Computed values

Formula	Space group	Case	Theory	Remark	Result
Si(100)-(2×1) slab with one OH at the same end of every dimer in a row and one H at the opposite end	-	surface Si atom (bonded to H and 2 Si, and to Ge of the adsorbate; 1.5 Å below the adsorbate-free surface's top heavy atom) beside reacted GeCl4 (split into Cl3Ge (on Si) and Cl (on Si)), coverage 0.85 per nm²	r2SCAN on r2SCAN+rVV10 geometries	the surface is metastable, as it has a lower form; includes a rearrangement of the slab; other products may be lower	Bader effective charge of silicon in the ground state 0.75 e; Bader charge of Si with the core hole (hole charge included) -0.42 e
outward diffusion of N at the Al/Ni-terminated NiAl(110) surface	-	the most weakly bound atom of an adsorbed layer of 5.7 N atoms/nm² (4 per cell), with the others left on the surface, from its most stable site 2.15 to 4.3 Å deep to that up to 2.15 Å deep	RPBE + harmonic transition-state theory on rescaled rev-vdW-DF2 geometries and vibrations	not checked against measurements	log₁₀[k(200 °C)/s⁻¹] 12.3; log₁₀[k(300 °C)/s⁻¹] 12.4; log₁₀[k(400 °C)/s⁻¹] 12.5
bare NiO(100)	-	ligand transfer O* + SF4 → O-SF3* + F*, which hands F to a top Ni atom (originally bonded to 5 O), 1.38 nm² cell	transition-state theory on ωB97M-V//r2SCAN+rVV10	not checked against measurements; a lower path may exist	base-10 logarithm of the forward rate per unoccupied site in s⁻¹, from the gas at 1 Torr, 150 °C 3.2; base-10 logarithm of the forward rate per unoccupied site in s⁻¹, from the gas at 1 Torr, 250 °C 2.7; base-10 logarithm of the forward rate per unoccupied site in s⁻¹, from the gas at 1 Torr, 350 °C 2.4; log10 k_ads→TS (s⁻¹) at 150 °C, adsorbed state as reactant 5.4; log10 k_ads→TS (s⁻¹) at 250 °C, adsorbed state as reactant 6.8; log10 k_ads→TS (s⁻¹) at 350 °C, adsorbed state as reactant 7.8
BAs (F-43m) with Ge on 3.12% of the B sites (1.1×10²¹ cm⁻³)	-	periodic array of neutral dopants, at the undoped r2SCAN lattice, no spin-orbit coupling	r2SCAN	not checked against measurements	rms electron–defect scattering matrix element of the dopant multiplied by supercell volume Ω, for q = 0.66 Å⁻¹ at 0.01 eV from the conduction band edge 11 eV Å³
atomic Cl adsorbed on Ni/Si-terminated NiSi(111) precovered with 1.9 (EtCp) per nm²	-	1.54 nm² cell	rev-vdW-DF2	-	net Bader charge of the adsorbate -0.75 e; adsorption-induced work function change 0.17 eV; wavenumber of the stiffest harmonic adsorbate mode 298 1/cm
atomic Cl on the Si/Ti-terminated C54-TiSi2(131) surface	-	axes a < b < c, 1.4 Cl atoms/nm², most stable site	rev-vdW-DF2	-	smallest of the three chlorine vibration frequencies in the rigid-lattice approximation 27 1/cm; Cl vibrational frequency (second highest of three modes, frozen lattice) 44 1/cm; highest of the three vibrational frequencies of Cl (host atoms fixed) 305 1/cm
monoclinic HfO2	-	N(O)–Sc(Hf) complex, in its lowest form at each charge	HSE06	the spin is unsure; not checked against measurements	relaxation volume in charge state +2 with the Fermi level at the valence band maximum 1.8 Å³; relaxation volume in charge state +2 with the Fermi level at the conduction band minimum 1.9 Å³; ∂E^f/∂ε_biax, (001) plane, tensile ε > 0, q = +2, EF = VBM -22 meV/%; strain derivative of the defect formation energy under uniaxial tension along [100], charge state +2, Fermi level at the VBM -19 meV/%
CaF2	Fm-3m	Ba(Ca) center	r2SCAN	this charge state isn't settled	nearest-neighbor Ba-F distance (charge state +1) 2.52 angstrom; displacement of Ba from the lattice site in charge state +1 0.05 angstrom
WC	P-6m2	F migration by the interstitial mechanism, on the way F takes a site of C and pushes that atom out, in the fastest direction, along [001], under 1 bar of F2, as if the solution stayed dilute and no compound formed	PBEsol + harmonic transition-state theory on rescaled r2SCAN geometries and vibrations	not checked against measurements; a lower path may have been missed	base-10 logarithm of the permeability in atoms per meter per second at 100 °C -64.3; base-10 logarithm of the permeability in atoms per meter per second at 400 °C -27.5; base-10 logarithm of the permeability in atoms per meter per second at 800 °C -10.4
oxygen interstitial close to the amorphous HfO2/amorphous In2O3 interface	-	6.9 Å into the amorphous In2O3 from interface 1, bonded to 2 O at charge +2, bonded to 4 In at charge -2	HISS	one site in one model; shallow levels aren't counted; its depth differs with its charge	q(EF = E_VBM), a-In2O3 2 e; equilibrium defect charge in the n-type limit, EF = EC of amorphous In2O3 -2 e
amorphous InGaZnO4 with 6.9 OH per nm²	-	band of the bend of OH bonded to Ga and In (the lower in wavenumber of 2 such; one mode per cell) at the reacting site after the step O-H* + Si(OEt)4 → O-Si(OEt)3* + EtOH, 1.2 nm² cell	rev-vdW-DF2	such values missed their lab check in r2SCAN+rVV10; one small patch, and a learned potential made the glass; the product may have lower forms; less sure, as it couples to atoms that were held	harmonic frequency 418 1/cm
In in place of one Ta atom 3.3 Å below the N-terminated ε-TaN(10-11) surface	-	-	rev-vdW-DF2	this method missed its lab check on pure metals	reaction energy of In-for-Ta substitution by InH3 gas, with 3/2 H2(g) and solid Ta as by-products 2.30 eV
fluorinated monoclinic HfO2(-111), with 18.3 F per nm²	-	reaction HfCl3* + F* + SiCl4(g) → HfCl4* + SiFCl3(g) at a top Hf atom (originally bonded to 6 F; already out on the surface, 6.3 Å from its lattice site), in a rebuilt form of the surface, 1.31 nm² cell	r2SCAN+rVV10	not checked against measurements; a state may be metastable; includes a rearrangement of the surface; the surface has many rebuilt forms, and lower ones may exist; the surface is metastable, as it has a lower form	ligand-uptake reaction energy -0.07 eV
rhombohedral LaAlO3	R-3c	Sb on Al's site, charge 0, atom: O with 1 Al at 1.80 Å, 1 Sb at 2.18 Å and 4 La at 2.37 to 3.22 Å, 2.2 Å from the defect	r2SCAN	-	ground-state partial charge on oxygen from Bader analysis -1.46 e; Δq_Bader(O) relative to the pristine bulk 0.09 e
Ga_Si near the Si3N4/Al0.25Ga0.75N heterointerface on the polar faces	-	1.7 Å into the amorphous Si3N4 from interface 1, the metal face, (0001), of Al0.25Ga0.75N against Si3N4, at a site bonded to 4 N	HSE06	one site in one model	net magnetic moment (spin only) in charge state -1 0.00 μB; d(Ga–N), shortest bond of the Ga atom, q = -1 1.866 angstrom; partial charge of the gallium atom from intrinsic atomic orbitals, charge state -1 0.87 e
GaAs	F-43m	screw-oriented perfect dislocation, Burgers vector 1/2⟨110⟩, line along ⟨110⟩, lowest core structure found, dipole array with cores 20 Å apart	r2SCAN	not checked against measurements	minimum Ga-As bond length in the core 2.40 angstrom; longest Ga–As bond length in the core 2.60 angstrom; d_As-As (core) 2.52 angstrom; d_Ga-Ga (core) 2.49 angstrom
(110) surface of ZnF2	-	ligand transfer F* + NbCl5 → Cl* + NbFCl4, which hands Cl to a top Zn atom (originally bonded to 5 F), 1.65 nm² cell	HSE06-D3(BJ)//r2SCAN+rVV10	not checked against measurements	energy of the lowest-energy bound state located relative to the separated reactants -1.85 eV
amorphous phase of In-Ga-Zn-O with 3:2:1 cation stoichiometry	-	In atom (bonded to 5 O at 2.06 to 2.17 Å), defect-free, quenched sample 3	r2SCAN	such values missed their lab check, which had only other elements; a learned potential made the glass	nuclear quadrupole interaction constant C_Q(¹¹⁵In) 148 MHz; η (EFG) 0.63
amorphous ternary oxide containing gallium and zinc in a mole ratio of 1 to 1	-	Ga atom (bonded to 4 O; 3.04 Å from the defect) at an O vacancy with one H 2.8 Å away (charge -1; as H on metal; the missing O was bonded to 2 Ga and 1 Zn; the metals nearest to the vacant site are Ga at 1.5 Å, Zn at 1.9 Å, Ga at 2.1 Å, Zn at 3.3 Å and Ga at 3.4 Å)	LAK on r2SCAN geometries	such values missed their lab check; a learned potential made the glass; metals trap two of the electrons	⁷¹Ga quadrupolar coupling constant C_Q 22.9 MHz
amorphous In-Ga-Zn oxide (In:Ga:Zn = 5:1:6)	-	nearest metal to an H on metal at an O vacancy holding two H (charge 0)	r2SCAN	such values missed their lab check; a learned potential made the glass; some sites include a lasting rearrangement of the glass	average absolute value of e²qQ/h (C_Q) for ⁶⁷Zn at 6 such sites occupied by zinc 18.2 MHz; smallest magnitude of C_Q = e²qQ/h for ⁶⁷Zn among 6 sites where the species is Zn 5.2 MHz; highest absolute value of C_Q(⁶⁷Zn) across 6 Zn-occupied sites 33.1 MHz; 1σ scatter of absolute ⁶⁷Zn C_Q values over 6 sites occupied by Zn 9.5 MHz; size of the quadrupole coupling C_Q of ⁶⁷Zn, mean over the 3 sites where it's bonded to 3 O and 1 H 20.6 MHz; size of the quadrupole coupling C_Q of ⁶⁷Zn, mean over the 3 sites where it's bonded to 4 O and 1 H 15.7 MHz
gas-phase protolysis Ru(C2H5)Cp(CO)2 + CH3OH → Ru(CH3O)Cp(CO)2 + C2H6	-	-	ωB97M-V//ωB97X-D3(BJ)	-	Eckart transmission coefficient for the highest-energy transition state at 100 °C 4.8; Eckart transmission coefficient for the highest-energy transition state at 200 °C 2.4; Eckart transmission coefficient for the highest-energy transition state at 300 °C 1.8; Eckart transmission coefficient for the highest-energy transition state at 400 °C 1.5
ZnS	F-43m	P substituting for S at the S core of a 30° Shockley partial, Burgers vector 1/6⟨112⟩, line along ⟨110⟩, glide plane (111), core structure: glide set, unreconstructed, one defect per 15.2 Å of line	HSE06 on r2SCAN geometries	not checked against measurements; includes the potential of a charged line, which depends on the cell	charge transition level ε(+1/-1) at the dislocation core, relative to the bulk VBM 2.43 eV
the reaction MoH2Cp2(g) + 26/3 O3(g) → Mo(s) + 10 CO2(g) + 6 H2O(g)	-	-	ωB97M-V with measured sublimation enthalpies	this method missed its lab check	ΔH(298 K) of reaction -74.09 eV
aqueous [Cd(C3H4N2)2(H2O)4]²⁺	-	octahedral, singlet, ligand bound by 2 ring N, protonated at ring N ×2; ligand, in any protonation state: imidazole	ωB97M-V/SMD//B3LYP-D4 with no outer waters	-	HOMO level -9.283 eV; lowest unoccupied molecular orbital (LUMO) energy (state may be diffuse) 0.419 eV; continuum solvation energy -728.5 kJ mol⁻¹; dipole moment about the center of mass 4.08 D
initially bare hexagonal La2O3(0001), after replacing 3.3 O per nm² by 2 Br each	-	removal of one surface atom as LaBr3(g), 1.20 nm² cell	RPBE//r2SCAN+rVV10	not checked against measurements; a rebuilt layer, which a real surface needn't reach; an upper bound	E_removal (easiest site found, any ligands from the surface) 3.26 eV
bare (100) face of TiN	-	surface Ti atom (bonded to 5 N, and to C of the adsorbate; 0.1 Å below the adsorbate-free surface's top heavy atom) beside intact adsorbed CH2, coverage 0.86 per nm²	r2SCAN ΔSCF on r2SCAN+rVV10 geometries	its lab check passed, but had no case like this	EB(Ti 2p3/2) − EB(substrate Ti 2p3/2) 0.18 eV; initial-state contribution to the substrate-referenced titanium 2p3/2 binding-energy shift 0.11 eV; final-state term of ΔEB(Ti 2p3/2) relative to the substrate peak 0.07 eV
diffusion of the pair of substitutional Cu and a vacancy on Si sites along the (211) twin boundary in C11b WSi2	-	-	r2SCAN	not checked against measurements	migration barrier Em, [1-20] direction 1.65 eV; migration barrier Em, [21-5] direction 1.81 eV
boron nitride	F-43m	copper substituting for boron, net magnetization 3 μB (q = +1), 2 μB (q = 0)	r2SCAN	such energies were too low in their lab check	classical (Franck-Condon) emission energy for radiative electron capture at charge +1 4.19 eV; vertical absorption energy for exciting an electron from the defect at charge 0 to the conduction band 4.90 eV; vertical optical emission energy, defect to valence band, charge 0 before capture 0.10 eV; vertical photoionisation energy for hole release from charge state +1 0.81 eV
Ru(dmbd)(CO)3 adsorbed on Al/Ru-terminated RuAl(110)	-	dmbd: 2,3-dimethylbutadiene	detailed balance with unit sticking on rev-vdW-DF2	this method missed its lab check on binding energies; some starts fell apart, so it may be short-lived	log₁₀ of the desorption rate coefficient in s⁻¹ at 200 °C -12.3; log₁₀ of the desorption rate coefficient in s⁻¹ at 300 °C -6.6; log₁₀ of the desorption rate coefficient in s⁻¹ at 400 °C -2.6
4H-SiC	-	Ba(C) center, 4H polytype, hexagonal (h) C site, charge +2, 2 unpaired electrons	PBEsol	from a small supercell, whose images affect the defect strongly; sensitive to a small gap between the defect's levels; one k-point may split these falsely by several percent	minimum principal value of the onsite force-constant tensor Φii of the barium atom 8.4 eV/Å²; middle eigenvalue of the on-site force-constant matrix of Ba 8.8 eV/Å²; on-site spring constant k_max of barium in the direction of greatest stiffness 9.6 eV/Å²
hydroxylated bixbyite In2O3(111), with 3.4 bridging OH per nm²	-	reaction OH* + phenol → OPh* + H2O (surface group's replacement), 1.78 nm² cell	r2SCAN+rVV10	the product isn't quite the equation's	In-O bond length of the newly formed bond in the product 2.34 angstrom
amorphous phase of In-Ga-Zn-O with 4:1:1 cation stoichiometry	-	O atom (bonded to 4 In; 2.60 Å from the defect) at an O vacancy (charge +2; the missing O was bonded to 4 In; nearest metals In at 2.2 Å, In at 2.5 Å, In at 2.5 Å, In at 2.6 Å and In at 3.1 Å)	r2SCAN	such values missed their lab check; a learned potential made the glass	¹⁷O NMR quadrupolar coupling parameter C_Q -2.39 MHz; η (EFG) 0.53